Computed values

Task: estimate the HSE06 result for β-PdCu (at 16 gigapascals).
Answer: DOS near E$_F$ (about ±0.2 eV) 0.227 states/eV per atom and mean carrier speed at the Fermi energy 8.518 10⁵ m/s

Q: What does AM05 give for YZrNi$_4$Ga$_2$ (space group P$\bar{6}$m2)?
A: The DOS near E$_F$ (about ±0.2 eV) is 0.682 states/eV per atom.

Q: What does HSEsol give for MnCu$_8$ (space group I4/mmm) (remark: not the ground state)?
A: The DOS near E$_F$ (about ±0.2 eV) is 0.252 states/eV per atom, the spin polarization ratio near the Fermi energy is -7.43 % and the max. atomic spin moment m$_s$ is 4.321 μ_B.

Task: estimate the HSE06 result for AuCu6Ge (space group P-6m2).
Answer: DOS near E$_F$ (about ±0.2 eV) 0.243 states/eV per atom

Q: What does r2SCAN+rVV10 give for NiTaP$_2$ (space group P6$_3$/mmc)?
A: The DOS near E$_F$ (about ±0.2 eV) is 0.388 states/eV per atom.

Q: What does SG4 give for PdSnS$_2$ (space group R$\bar{3}$m) (fixed PdSnSe$_2$ cell)?
A: The DOS near E$_F$ (about ±0.2 eV) is 0.712 states/eV per atom and the mean carrier speed at the Fermi energy is 5.485 10⁵ m/s.

Q: What does LDA give for Hf$_3$BN$_2$ (space group Immm)?
A: The DOS near E$_F$ (about ±0.2 eV) is 0.237 states/eV per atom.

Task: estimate the PBEsol result for Ti$_2$GaSb$_3$ (space group P$\bar{4}$m2).
Answer: DOS near E$_F$ (about ±0.2 eV) 0.464 states/eV per atom, polycrystalline shear modulus in the Voigt-Reuss-Hill approximation 75.97 GPa, VRH-averaged elastic modulus E 182.5 GPa, elastic stiffness c11 186.5 GPa, elastic stiffness c12 70.82 GPa and elastic stiffness c13 48.52 GPa

Task: estimate the PBEsol result for L12 FePd$_3$ (ε$_{biax}$ = +4.5% in the (110) plane, all other strains zero).
Answer: DOS near E$_F$ (about ±0.2 eV) 0.921 states/eV per atom, mean carrier speed at the Fermi energy 2.872 10⁵ m/s, spin polarization ratio near the Fermi energy -49.05 %, max. atomic spin moment m$_s$ 3.412 μ_B, strain energy per atom 70.90 meV/atom and avg. in-plane stress (+ = tension) 15.96 GPa
Measurements on unstrained FePd3 (Cu3Au type, Pm-3m) find an ordered moment of 2.7 μB (for Fe).

Q: What does HSE06 give for Pd2AgZn (space group P4/mmm)?
A: The DOS near E$_F$ (about ±0.2 eV) is 0.196 states/eV per atom, the mean carrier speed at the Fermi energy is 10.77 10⁵ m/s, the polycrystalline shear modulus in the Voigt-Reuss-Hill approximation is 44.50 GPa, the VRH-averaged elastic modulus E is 119.8 GPa, the elastic stiffness c11 is 174.9 GPa and the elastic stiffness c12 is 93.82 GPa.

Q: What does PBEsol give for CaRh$_2$Zn$_2$B (space group P4/mmm)?
A: The DOS near E$_F$ (about ±0.2 eV) is 0.365 states/eV per atom, the polycrystalline shear modulus in the Voigt-Reuss-Hill approximation is 69.77 GPa, the VRH-averaged elastic modulus E is 176.8 GPa, the elastic stiffness c11 is 310.2 GPa, the elastic stiffness c12 is 70.43 GPa and the elastic stiffness c13 is 55.74 GPa.

Task: estimate the BEEF-vdW result for Ca$_2$Pd$_4$SiGeAs$_2$ (space group Amm2).
Answer: DOS near E$_F$ (about ±0.2 eV) 0.450 states/eV per atom

Task: estimate the LDA result for FeRhCoSi (space group F$\bar{4}$3m).
Answer: DOS near E$_F$ (about ±0.2 eV) 1.511 states/eV per atom, mean carrier speed at the Fermi energy 1.905 10⁵ m/s, spin polarization ratio near the Fermi energy -70.09 % and max. atomic spin moment m$_s$ 2.704 μ_B

Q: What does HSEsol+SOC give for Ca2PdZnP2 (space group P-6m2)?
A: The DOS near E$_F$ (about ±0.2 eV) is 0.328 states/eV per atom.

Task: estimate the HSE06 result for D022 VNi$_3$ (space group I4/mmm) (uniaxial [001] strain of +0.8%).
Answer: DOS near E$_F$ (about ±0.2 eV) 0.358 states/eV per atom, mean carrier speed at the Fermi energy 4.557 10⁵ m/s, strain energy per atom 0.469 meV/atom and uniaxial stress (tension positive) 1.814 GPa

Q: What does LDA give for TiIrAl4 (space group Cmmm)?
A: The DOS near E$_F$ (about ±0.2 eV) is 0.707 states/eV per atom.

Task: estimate the WC result for NaAu$_3$SnTe$_4$ (space group P$\bar{4}$3m) (remark: doubtful).
Answer: DOS near E$_F$ (about ±0.2 eV) 0.560 states/eV per atom

Task: estimate the HSE12s result for SrTaPt (space group P4/nmm).
Answer: DOS near E$_F$ (about ±0.2 eV) 0.710 states/eV per atom

Task: estimate the WC result for Zn$_2$C (space group P$\bar{3}$m1).
Answer: DOS near E$_F$ (about ±0.2 eV) 0.299 states/eV per atom and mean carrier speed at the Fermi energy 7.899 10⁵ m/s

Q: What does r2SCAN-L give for In$_2$GeS (space group R$\bar{3}$m)?
A: The DOS near E$_F$ (about ±0.2 eV) is 0.419 states/eV per atom and the mean carrier speed at the Fermi energy is 7.560 10⁵ m/s.

Task: estimate the LDA result for D022 TaPt$_3$.
Answer: DOS near E$_F$ (about ±0.2 eV) 0.401 states/eV per atom and mean carrier speed at the Fermi energy 5.258 10⁵ m/s

Task: estimate the r2SCAN+SOC result for Y$_3$Rh$_2$In (space group P4/mmm).
Answer: DOS near E$_F$ (about ±0.2 eV) 0.445 states/eV per atom

Q: What does TPSS give for TiNb2Mo3 (space group Cmm2) (+3.6% biaxial strain in the (100) plane)?
A: The DOS near E$_F$ (about ±0.2 eV) is 1.074 states/eV per atom.

Q: What does vdW-DF3-opt1 give for MoIr$_2$ (space group Cmcm)?
A: The DOS near E$_F$ (about ±0.2 eV) is 0.644 states/eV per atom.